Calculated properties

monoclinic Pb3SnSTe2Se (Pm); HISS (remark: doubtful: it includes the strain energy of another functional's geometry); energy of mixing from SnPb3STe3 and SnPb3SSe3 in the Pmm2 structure: 0.446 meV/atom